Computed values

formula; symmetry; theory; result
CaTi3Bi4; Fmmm; r2SCAN meta-GGA; "interband ε2 (3 eV) 14; interband ε2 (5 eV) 10"
silver gallium telluride; R3m, no. 160; r2SCAN+rVV10; "interband ε2 (0.5 eV) 8.3; interband ε2 (0.75 eV) 6.0; interband ε2 (1 eV) 5.3; interband ε2 (1.25 eV) 4.5; interband ε2 (1.5 eV) 5.7; interband ε2 (2 eV) 3.6"
LaMgAu4Ga2; R-3m, no. 166; r2SCAN meta-GGA; "interband ε2 (0.5 eV) 85; interband ε2 (0.75 eV) 63; interband ε2 (1 eV) 53; interband ε2 (1.25 eV) 35; interband ε2 (1.5 eV) 21; interband ε2 (2 eV) 15"
YTaRh2; P4/mmm, no. 123; r2SCAN meta-GGA; "interband ε2 (0.5 eV) 47; interband ε2 (0.75 eV) 33; interband ε2 (1 eV) 31; interband ε2 (1.25 eV) 23; interband ε2 (1.5 eV) 18; interband ε2 (2 eV) 21"
Sc6Ni2In; Immm; r2SCAN meta-GGA; "interband ε2 (0.5 eV) 48; interband ε2 (0.75 eV) 39; interband ε2 (1 eV) 41; interband ε2 (1.25 eV) 35; interband ε2 (1.5 eV) 26; interband ε2 (2 eV) 17"
YScMo2; P4mm; r2SCAN meta-GGA; "interband ε2 (3 eV) 18; interband ε2 (5 eV) 10"
Rh4Ir; I4/m, no. 87; r2SCAN meta-GGA; "interband ε2 (0.5 eV) 124; interband ε2 (0.75 eV) 69; interband ε2 (1 eV) 57; interband ε2 (1.25 eV) 54; interband ε2 (1.5 eV) 49; interband ε2 (2 eV) 34"
diiron silicide; Cmcm, no. 63; r2SCAN meta-GGA; "interband ε2 (3 eV) 14; interband ε2 (5 eV) 8.4"
CaRuGa4; Pmma; r2SCAN meta-GGA; "interband ε2 (0.5 eV) 46; interband ε2 (0.75 eV) 23; interband ε2 (1 eV) 16; interband ε2 (1.25 eV) 17; interband ε2 (1.5 eV) 18; interband ε2 (2 eV) 19"
HfZnGa; P6_3/mmc, no. 194; r2SCAN meta-GGA; "interband ε2 (3 eV) 15; interband ε2 (5 eV) 13"
Y4Pd15Sb; P4/mmm, no. 123; r2SCAN meta-GGA; "interband ε2 (3 eV) 20; interband ε2 (5 eV) 9.8"
CaAg3Sb2; Immm, no. 71; r2SCAN meta-GGA; "interband ε2 (3 eV) 17; interband ε2 (5 eV) 6.2"
Ir2MnGa; Fm-3m; r2SCAN meta-GGA; "interband ε2 (0.5 eV) 25; interband ε2 (0.75 eV) 23; interband ε2 (1 eV) 19; interband ε2 (1.25 eV) 19; interband ε2 (1.5 eV) 16; interband ε2 (2 eV) 20"
GeP3; R-3m; r2SCAN meta-GGA; "interband ε2 (0.5 eV) 12; interband ε2 (0.75 eV) 25; interband ε2 (1 eV) 36; interband ε2 (1.25 eV) 16; interband ε2 (1.5 eV) 8.1; interband ε2 (2 eV) 9.5"
La2Zn7In; P-4m2, no. 115; r2SCAN meta-GGA; "interband ε2 (3 eV) 11; interband ε2 (5 eV) 7.9"
Sr2Ru2Ge2N; C2/m, no. 12; r2SCAN meta-GGA; "interband ε2 (0.5 eV) 34; interband ε2 (0.75 eV) 22; interband ε2 (1 eV) 19; interband ε2 (1.25 eV) 17; interband ε2 (1.5 eV) 15; interband ε2 (2 eV) 17"